Calculated properties

(110) orthorhombic Ti-Cu-Al compound Ti2CuAl surface in #47, t_film = 9.2 Å | r²SCAN | electron work function 4.3 eV
MoSTe, bismuth-on-tellurium substitution in a sheet, 1 out of 12 | GGA-PBEsol (remark: doubtful) | electron work function 5.7 eV
(010) monoclinic Nb2Cr2CN surface in #11, t_film = 9.1 Å | r²SCAN | electron work function 3.9 eV
(001) epsilon-FeSi-type NiSi surface, t_film = 9.0 Å | vdW-DF-cx | electron work function 4.7 eV; vs experiment: NiSi (Pnma): work function = 4.84 eV
monoclinic VMoGe4 (vanadium molybdenum germanide) in #11, (010) surface, t_film = 3.4 Å | GGA-PBEsol | electron work function 4.6 eV
HfTe2 (hafnium telluride), bismuth-on-tellurium substitution in a sheet, 1 out of 24 | r²SCAN | electron work function 5.0 eV
GeAs, Al substituting for Ge (site 3 of 3) in a sheet, 16.7% Al | LDA | electron work function 5.6 eV
(001) monoclinic Co-Cu compound CoCu surface in #10, t_film = 12.1 Å | WC | electron work function 5.0 eV
(100) tetragonal Ca-Au-Pb compound Ca2Au2Pb surface in #127, t_film = 7.8 Å | PBE+D3 | electron work function 3.3 eV
(110) B2 FeRh surface in #221, t_film = 6.3 Å | GGA-PBEsol | electron work function 5.0 eV
trigonal NbTa2O6 (niobium tantalum oxide) in #164, (10-10) surface, t_film = 12.6 Å | r²SCAN | electron work function 4.1 eV
(001) Pt surface, t_film = 3.9 Å | GGA-PBEsol | electron work function 5.8 eV; vs experiment: Pt (fcc, Fm-3m): work function = 5.65 eV (polycrystal)
hexagonal Pt2Si (platinum silicide) in #189, (10-10) surface, t_film = 11.2 Å | r²SCAN | electron work function 5.1 eV; vs experiment: Pt2Si (I4/mmm): work function = 5.6 eV (approximate mid-value of reported values)
(10-10) delta′-NbN surface in #194, t_film = 7.7 Å | GGA-PBEsol | electron work function 3.7 eV; vs experiment: NbN (phase not stated): work function = 3.92 eV
IrPtGe2 in Pmn21, (100) surface, 7.4 Å film | GGA-PBEsol | electron work function 4.8 eV
(111) L12 Fe3Pd surface, t_film = 4.3 Å | GGA-PBE | electron work function 4.6 eV
Ni-W compound NiW, (110) slab, about 9 Å thick, with platinum in place of the outermost tungsten | GGA-PBE | electron work function 5.0 eV
AuAg in P-6m2, (11-20) surface, 7.2 Å film | GGA-PBE | electron work function 4.6 eV
(010) orthorhombic W-Ag compound W3Ag surface in #65, t_film = 4.4 Å | GGA-PBEsol | electron work function 4.6 eV
Nb3WTe6S2, 2D form | GGA-PBEsol | electron work function 5.0 eV
monoclinic Hf5ZrN6 (hafnium zirconium nitride) in #12, (100) surface, t_film = 9.7 Å | GGA-PBE | electron work function 3.5 eV
monoclinic FePdSi2 (iron palladium silicide) in #4, (001) surface, t_film = 9.3 Å | r²SCAN (remark: doubtful) | electron work function 4.7 eV
FeCoB in Fmmm, (110) surface, 5.3 Å film | GGA-PBE | electron work function 4.1 eV
LaCuAl3 in I4mm, (100) surface, 10.6 Å film | r²SCAN | electron work function 4.0 eV
cubic NiSi2 (nickel silicide) in #225, (111) surface, t_film = 9.3 Å | LDA | electron work function 4.6 eV; vs experiment: NiSi2 (Fm-3m): work function = 5.03 eV
(100) triclinic Li-Al compound Li9Al4 surface in #2, t_film = 4.3 Å | LDA | electron work function 2.6 eV
(100) tetragonal TiGeSb surface in #129, t_film = 3.7 Å | GGA-PBEsol | electron work function 4.4 eV
1T-PtSe2, 2D form, 4L | r²SCAN (remark: doubtful) | electron work function 4.9 eV
(010) orthorhombic TaNbAsP surface in #44, t_film = 6.8 Å | GGA-PBEsol | electron work function 4.8 eV
Ti-Ga compound TiGa3, (100) slab, about 8 Å thick, with aluminum in place of the outermost gallium | GGA-PBE | electron work function 4.4 eV
rock-salt TiN in Fm-3m, (001) surface, 4.2 Å film | LDA | electron work function 3.0 eV; vs experiment: TiN (Fm-3m): work function = 4.7 eV
(100) orthorhombic Pt-Ru-Ga-Al compound PtRu2GaAl2 surface in #65, t_film = 6.4 Å | GGA-PBE | electron work function 4.8 eV